{"compound": "OH-terminated α-cristobalite SiO2(101), 4.9 single SiOH/nm²", "system": "reaction O-H* + B(OEt)3 → O-B(OEt)2* + EtOH (first ligand exchange), in-plane supercell area 1.63 nm²", "method": "r2SCAN+rVV10", "H-O distance at the transition state (a bond that the reaction forms) [Å]": 1.11, "B-O distance at the transition state (a bond that the reaction forms) [Å]": 1.59, "O-H distance at the transition state (a bond that the reaction breaks) [Å]": 1.31, "B-O distance at the transition state (a bond that the reaction breaks) [Å]": 1.54, "lower bound on the transition state's imaginary frequency [cm-1]": 548}
{"compound": "bare Mo(110)", "system": "reaction Ru(tmm)(CO)3 → Ru(tmm)(CO)2* + CO* (Ru(tmm)(CO)3 = tricarbonyl(trimethylenemethane)ruthenium) at a full inhibitor layer of butylphosphonic acid (bound by BuPO3H2 → PC4H10O3* + ½ H2; 5.9 per nm²), less one molecule per cell,, 1.54 nm² cell", "method": "r2SCAN+rVV10", "remark": "not checked against measurements; a structure isn't fully relaxed; from a constrained structure, not a true saddle; the inhibitors move aside, over an unknown barrier; the reference layer relaxed to a lower form", "transition-state energy (relative to the separated reactants) [eV]": 6.60, "activation barrier (from the adsorbed state) [eV]": 7.00, "shift of the transition-state energy by the inhibitor (inhibited less uninhibited surface, each at its best site) [eV]": 11.95}
{"compound": "SiH2Cl adsorbed on Si-terminated ZrSi2(021) (axes c < a < b)", "method": "rev-vdW-DF2", "shortest bond from adsorbate Si to surface Si [Å]": 2.32, "shortest bond from adsorbate Si to surface Zr [Å]": 2.99, "shortest bond from adsorbate H to surface Zr [Å]": 2.14, "longest Si-H bond length within the adsorbate [Å]": 1.56, "Si-Cl bond length within the adsorbate [Å]": 2.07}
{"compound": "monoclinic HfO2", "space_group": "P21/c", "system": "Tc on Hf's site, net spin 1 μB at charge -2 and 0 μB at charge -3", "method": "DFT (r2SCAN)", "remark": "one charge is never the lowest (negative U)", "mass-weighted displacement ΔQ between the charge states (-2/-3) [amu^½ Å]": 6.87, "largest displacement of an atom between the charge states (-2/-3) [Å]": 0.81}
{"compound": "Au(111) with its terrace covered by 3.4 F per nm²", "system": "etch step *AuF2 + *F → AuF3(g) (the Au is an adatom, and takes F from the terrace), 1.16 nm² slab cell", "method": "r2SCAN+rVV10", "zero-point correction to the activation barrier [eV]": 0.01, "zero-point correction to the reaction energy (to the separated products) [eV]": 0.00}
{"compound": "α-quartz GeO2", "system": "H(i)-H(i) pair, most stable geometry for each charge state", "method": "DFT (r2SCAN)", "remark": "the pair may not be bound; not checked against measurements", "lowest principal value of the elastic dipole (positive if it expands the crystal) (charge +2, Fermi level at the valence band top) [eV]": -3.7, "middle principal value of the elastic dipole (positive if it expands the crystal) (charge +2, Fermi level at the valence band top) [eV]": -0.6, "highest principal value of the elastic dipole (positive if it expands the crystal) (charge +2, Fermi level at the valence band top) [eV]": 4.2}
{"compound": "clean (0001) surface of ruthenium", "system": "reaction [C4H9S]* + AlCl3 → Cl* + [C4H9S]AlCl2 at a full inhibitor layer of butanethiol (bound by BuSH → C4H9S* + ½ H2; 5.7 per nm²), in-plane cell area 1.57 nm²", "method": "rev-vdW-DF2//r2SCAN+rVV10", "remark": "not checked against measurements; the separated products may be too high", "reaction energy (from the separated reactants to the separated products) [eV]": 1.29}
{"compound": "low-density a-InGaZnO4 (ρ = 5.24 g/cm³)", "system": "O atom (neighbours Zn at 1.94 Å (which has 4 O), Zn at 1.96 Å (4 O), In at 2.00 Å (4 O); 3.72 Å from the defect) at an O vacancy (charge 0; the missing O was bonded to 1 In, 1 Ga and 1 Zn; nearest metals Zn at 1.7 Å, In at 1.7 Å, Ga at 2.8 Å, In at 3.1 Å and Ga at 3.3 Å)", "method": "LAK on r2SCAN geometries", "remark": "such values missed their lab check; a learned potential made the glass", "quadrupole coupling C_Q of ¹⁷O [MHz]": -4.07, "field-gradient asymmetry η": 0.77}
{"compound": "a regular In-O bond near the interface of amorphous SiO2 on amorphous InGaZnO4 (model 2)", "system": "0.4 Å into the amorphous SiO2 from interface 1, total charge 0, reaction: In-O + HF → In-F + H-O", "method": "DFT (r2SCAN)", "remark": "one path at one site in one model; the bonds that change differ from those named; the end is hardly a minimum; only H's modes are counted, with one too many at the saddle; not checked against measurements", "zero-point correction to the forward barrier (with hydrogen) [eV]": 0.028, "zero-point correction to the forward barrier (with deuterium) [eV]": 0.020, "zero-point correction to the reverse barrier (with hydrogen) [eV]": -0.004, "zero-point correction to the reverse barrier (with deuterium) [eV]": -0.003, "zero-point correction to the reaction energy (with hydrogen) [eV]": 0.032, "zero-point correction to the reaction energy (with deuterium) [eV]": 0.022}
{"compound": "reaction MoH2(cyclo[CCHCHCHCH])(Cp)* → MoH2(Cp)* + cyclo[CCHCHCHCH]* on Si-terminated Mo3Si(110)", "method": "rev-vdW-DF2", "Mo-C distance in the transition state (breaking bond) [Å]": 3.23, "magnitude of the transition state's imaginary frequency (rigid slab) [cm-1]": 117, "net Bader charge on the adsorbate in the transition state [e]": -1.11, "zero-point correction to the forward barrier [eV]": -0.05}
{"compound": "the gas-phase protolysis SiH(CH3)3 + HCOOH → SiH(CH3)2(OCHO) + CH4", "method": "CCSD(T)//ωB97X-D3(BJ)", "reaction enthalpy at 298 K [kJ/mol]": -103.6}
{"compound": "Bi_Se in a puckered SnSe single layer without substrate", "method": "r2SCAN+rVV10", "remark": "a lower bound, as the guest's own compounds aren't counted; not checked against measurements", "formation energy when neutral (Sn-rich, with Bi from solid Bi) [eV]": 1.31, "formation energy when neutral (Se-rich, with Bi from solid Bi) [eV]": 1.96}
{"compound": "gaseous Ru(Me-amd)2(CO)2⁺", "system": "cation of: dicarbonylbis(N,N'-dimethylacetamidinato)ruthenium", "method": "ωB97M-V//ωB97X-D3(BJ)", "ground-state spin multiplicity": 2}
{"compound": "bare α-Al2O3(0001)", "system": "ordered monolayer of the alcohol C10H5F17O (R-OH → RO* + H*, R = 1H,1H,2H,2H-perfluorodecyl, H* on a surface anion), 2.04 molecules per nm², 2 per cell", "method": "rev-vdW-DF2", "remark": "this kind of calculation missed its lab check; a surface atom has sunk, which raises the work function, and another form may be as low", "monolayer thickness (from the uncoated surface's top atom to the molecules', not counting H) [Å]": 9.8}
{"compound": "isolated neutral F–Cd atom pair", "system": "lowest-energy state found, separate α and β spatial orbitals", "method": "scalar-relativistic r2SCAN", "expectation value of S² (1.8 Å apart)": 0.75}
{"compound": "LuPt2B", "space_group": "No. 180", "system": "geometry optimized at the r²SCAN level", "method": "r2SCAN+SOC", "product ρλ of resistivity and mean free path (constant mean free path, along a) [×10⁻¹⁶ Ω m²]": 84.7, "product ρλ of resistivity and mean free path (constant mean free path, along c) [×10⁻¹⁶ Ω m²]": 74.7, "product ρλ of resistivity and mean free path (constant mean free path, from the conductivity's mean over directions) [×10⁻¹⁶ Ω m²]": 81.0}
{"compound": "SiC", "space_group": "No. 186", "system": "one Se atom replacing one Si atom at the (3,1)-type single Shockley SF on (0001), 4H phase, Zhdanov symbol read toward the Si-terminated face, defect charge 0, with respect to its quasi-cubic bulk site", "method": "r2SCAN (VASP)", "remark": "not checked against measurements; a lower structure may be missing", "site energy (0.9 Å from the fault's middle towards the anion face, in cubic stacking) [eV]": 0.136, "site energy (1.6 Å from the fault's middle towards the cation face, in hexagonal stacking) [eV]": 0.152, "site energy (3.5 Å from the fault's middle towards the anion face, in cubic stacking) [eV]": -0.007, "site energy (4.1 Å from the fault's middle towards the cation face, in hexagonal stacking) [eV]": -0.070, "site energy (14.2 Å from the fault's middle towards the cation face, in hexagonal stacking) [eV]": 0.274}
{"compound": "Cu", "space_group": "Fm-3m", "system": "Ge on Cu's site at the 1/2⟨110⟩ 60° dislocation, Burgers vector 1/2⟨110⟩, line along ⟨110⟩, glide plane (111), one defect per 7.6 Å of line", "method": "DFT-PBEsol", "distance from Ge to its nearest atom (in the bulk) [Å]": 2.54, "Löwdin charge of Ge (in the bulk) [e]": -1.18}
{"compound": "Ru solute at the Cu(111)∥bcc-Ta(110) CSL interface", "system": "areal solute density 1/0.78 nm⁻², commensurate 14:10 surface cells, θ = 10.2°, ε(Ta) = 3.1%, -2.7%", "method": "RPBE", "remark": "not checked against measurements; an idealized interface, with no sites tried inside the Ta", "segregation energy from a substitutional site in bulk Cu (negative if bound) (most stable site) [eV]": -1.18}
{"compound": "diamond cubic Si", "space_group": "Fd-3m", "system": "Zn on Si's site next to a vacancy of Si, charge -1, spin 1/2, about Cs symmetry, nucleus: Si with 3 Si at 2.35 to 2.39 Å and 1 Zn at 2.73 Å, 5.51 Å from the atom with the most spin", "method": "DD-PBE0 on HSE06 geometries", "net spin on the atom (in its Voronoi cell) [electrons]": 0.167}
{"compound": "Zn-doped rocksalt Al0.75Sc0.25N with 6.25% cation substitution and charge-compensating vacancies on 2.08% of the nitrogen sites", "system": "zero stress, one Al33Sc12Zn3N47 special quasirandom structure (SQS)", "method": "r2SCAN+rVV10", "remark": "the same calculation in HSE06 missed its lab check", "calculated band gap (counting any defect levels) [eV]": 1.1}
{"compound": "YRhGa", "space_group": "Pnma", "system": "r2SCAN structure, axes b < a < c", "method": "LAK", "ballistic conductance per area (across the (001) plane) [×10¹⁵ S/m²]": 0.228, "ballistic conductance per area (across the (100) plane) [×10¹⁵ S/m²]": 0.454, "ballistic conductance per area (across the (010) plane) [×10¹⁵ S/m²]": 0.621, "ballistic conductance per area (across the (110) plane) [×10¹⁵ S/m²]": 0.614, "ballistic conductance per area (across the (101) plane) [×10¹⁵ S/m²]": 0.376, "ballistic conductance per area (across the (011) plane) [×10¹⁵ S/m²]": 0.556}
{"compound": "hcp Ru(0001) / Hf-terminated CuAl2-type Hf2Si(110) junction", "system": "from bottom to top, interface supercell of 4:1 surface cells, strain no more than 2.3%, close-packed rows 27° off those of the crystal before", "method": "DFT (r2SCAN)", "remark": "an idealized interface", "interlayer spacing (between the lower Ru and the upper Hf2Si) [Å]": 0.40, "shortest Ru-Si distance (between the lower Ru and the upper Hf2Si) [Å]": 2.38, "shortest Ru-Hf distance (between the lower Ru and the upper Hf2Si) [Å]": 2.81}
{"compound": "SiF adsorbed on Si-terminated PtSi(011) (axes b < a < c)", "method": "rev-vdW-DF2", "net Bader charge on the adsorbate [e]": 0.50, "work function change on adsorption (one adsorbate per 1.58 nm²) [eV]": 0.04, "highest harmonic wavenumber of the adsorbate [cm-1]": 827}